DFT results

| formula | space group | system | functional | remark | result |
|---|---|---|---|---|---|
| 2H-WS2 | P63/mmc | Ta on W's site next to interstitial H, 2H polytype, at the measured lattice, charge 0 | r2SCAN | - | mean Bader charge on 4 S atoms at 2.3 Å from the defect centre -0.71 e; mean Bader charge on 2 W atoms at 2.4 Å from the defect centre 1.44 e; 2-atom average QTAIM charge for the lower-valued of 2 kinds of S site 3.2 Å from the defect centre -0.74 e; average Bader charge of 2 S atoms 3.2 Å from the defect center (higher-valued of 2 types at that distance) -0.65 e; mean Bader charge on 2 W atoms at 3.3 Å from the defect centre 1.34 e; mean Bader charge on 2 W atoms at 4.0 Å from the defect centre 1.32 e |
| zinc-blende indium phosphide | F-43m | C(P)–S(P), charge 0, atom: S with 4 In at 2.63 to 2.75 Å, part of the defect | r2SCAN | - | ground-state Bader charge of S -0.89 e |
| distorted cubic TaN(100) without adsorbates | - | S atom (bonded to H and C, and to Ta of the surface) of intact adsorbed BuSH, coverage 0.65 per nm² | r2SCAN on r2SCAN+rVV10 geometries | the thin slab distorts; the surface is metastable, as it has a lower form | Bader charge on S in the ground state -0.02 e; net Bader charge of the core-ionized sulfur atom, core-hole charge included -0.19 e; change in adsorbate Bader electron population from the ground state to the core-hole state (overestimates electron transfer) 0.84 |
| hydroxylated m-HfO₂(-111) slab with 2.3 singly coordinated and 2.3 bridge-bonded OH groups per nm² of surface | - | S atom (bonded to O and Cl, and to O of the surface; accepting an H bond from O) of intact adsorbed SOCl2, coverage 0.76 per nm² | r2SCAN on r2SCAN+rVV10 geometries | partly dissociated, with a bond stretched by over 18%; at best metastable, as a reacted form is lower; less sure, as electrons probably drifted into a level that the hole pulls down | net Bader charge of the core-ionized sulfur atom, core-hole charge included 1.68 e; change in adsorbate Bader electron population from the ground state to the core-hole state (overestimates electron transfer) 0.64 |
| cobalt disilicide | Fm-3m | cleavage along a (111) plane doped with S at Si sites, fluorite-type structure, 2.05 S per nm² or 1 per 4 primitive cells of the plane, neutral cell, cut between atomic planes 1.53 Å apart, with Si outermost on both sides, with S in the crystal before cleaving | r2SCAN | - | S Bader charge -0.65 e; d_min(S-Co) 2.206 Å; dilation normal to the plane of the sheet -0.01 Å |
| zinc-blende ZnS | F-43m | S(Zn), charge 0, atom: S with 3 S at 2.23 to 2.57 Å, part of the defect | r2SCAN | - | ground-state Bader charge of S 0.10 e; S Bader charge variation ΔQ with respect to the perfect lattice 1.04 e |
| wurtzite aluminum nitride | P6₃mc | S(N)–Si(Al), charge 0, atom: S with 3 Al at 2.20 to 2.24 Å and 1 Si at 2.50 Å, part of the defect | r2SCAN | - | ground-state Bader charge of S -1.63 e |
| Si(100)-(2×1) with one OH and one H coadsorbed on each dimer in a non-alternating arrangement along the row | - | S atom (in COS; bonded to C) of reacted COS (inserted into a surface Si-Si bond), coverage 0.85 per nm² | r2SCAN on r2SCAN+rVV10 geometries | the surface is metastable, as it has a lower form; other products may be lower | Bader charge on S in the ground state 0.17 e |